* Zn-on-Al or Zn-on-In substitutional defect at the interface of In0.5Al0.5As on (001) InP, at a coverage of 1.43 × 10¹⁴ atoms cm⁻²: HSE06 relative energy (In site in bulk-like InP vs. main interface site) 0.14 eV, E(In site, 1st atomic layer of InP) − E(main interface site) 0.04 eV, site energy when replacing aluminum in the second atomic layer of In0.5Al0.5As, with the main interface site taken as zero 0.00 eV, relative energy (Al site in bulk-like In0.5Al0.5As vs. main interface site) 0.01 eV
* PdSn4/4H-SiC(0001) Schottky contact: r²SCAN interface energy 1.44 J/m2